{"compound": "AlICl4", "space_group": "C2/c", "method": "DFT-HSE06", "theoretical energy gap [eV]": 2.73}